Computed values

r2SCAN gives Al$_{4}$Pt$_{2}$Cr in R$\bar{3}$m a bulk elastic modulus of 157 GPa.

r2SCAN predicts that NbSr$_{5}$N$_{5}$ in Pbcm has a modulus of rigidity (G) of 36.9 GPa, a Young's modulus E of 95.6 GPa, a Poisson's ratio of 0.30, a density of 4.74 g/cm^3, a bulk modulus (K) of 78.4 GPa and a universal anisotropy of 0.40.

r2SCAN predicts that the 237Np nuclear gamma resonance (NGR) spectrum of Np$_{2}$NaKBr$_{8}$ in P$\bar{1}$ has a neptunium isomer shift referenced to NpAl$_{2}$ of 30 mm/s.

r2SCAN+rVV10 predicts that CrCuSrTe$_{3}$ in Cmcm has an absolute value of the nuclear quadrupole coupling constant of copper of 4.37 MHz, a highest zero-field quadrupole resonance frequency of the Cu nuclei of 2.24 MHz, a zz component of the Cr electric-field-gradient tensor in its principal axis system of 0.77 ×10²¹ V/m², a (V$_{xx}$ − V$_{yy}$)/V$_{zz}$ at the Cr site of 0.17, an absolute value of the nuclear quadrupole coupling constant of chromium of 2.78 MHz and a highest zero-field quadrupole resonance frequency of the Cr nuclei of 1.40 MHz.

r2SCAN+rVV10 gives Re$_{2}$PdO$_{8}$ in P$\bar{3}$ an elastic stiffness constant C$_{15}$ of -1.3 GPa.

r2SCAN predicts that CuAs2O6 in C2/m has a net spin moment of 0.00 μB per atom.

r2SCAN+rVV10 predicts that N$_{2}$H$_{7}$PO$_{4}$ in P2$_{1}$2$_{1}$2$_{1}$ has a zz component of the P electric-field-gradient tensor in its principal axis system of -3.38 ×10²¹ V/m² and a (V$_{xx}$ − V$_{yy}$)/V$_{zz}$ at the P site of 0.98.

r2SCAN predicts that Pt$_{2}$LaSb$_{2}$ in P2$_{1}$/m has an imaginary part of the interband dielectric function at 3 eV of 13 and an imaginary part of the interband dielectric function at 5 eV of 8.3.

r2SCAN predicts that In$_{2}$ZnSr in Cmcm has an average volume per atom of 26.0 Å³ per atom.

r2SCAN+rVV10 gives H$_{6}$O$_{2}$HfF$_{6}$ in C2/c a m$_{e}$* along c of 18 m₀.

r2SCAN+U predicts that NiCu$_{2}$Ba$_{2}$F$_{12}$ in P$\bar{1}$ has a magnetization of 0.10 T.

HSE06 predicts that EuAl2As2O7 in R32 has a theoretical band-gap energy of 2.93 eV.

r2SCAN gives Al$_{3}$MgY$_{4}$ in P4/mmm a first-neighbor distance r(Y–Al) of 3.13 Å and a first-neighbor distance r(Y–Mg) of 3.17 Å.

r2SCAN gives Ag$_{3}$KO$_{2}$ in Ibam an absolute value of the nuclear quadrupole coupling constant of oxygen of 3.66 MHz and a highest zero-field quadrupole resonance frequency of the O nuclei of 1.01 MHz.

r2SCAN+rVV10 predicts that U$_{3}$In$_{2}$Se$_{6}$ in C2/m has a highest spin moment in any atom-centred sphere of 2.43 μB.

r2SCAN+rVV10 gives BaPdAs in P63/mmc an E$_{form}$ of -1.07 eV per atom.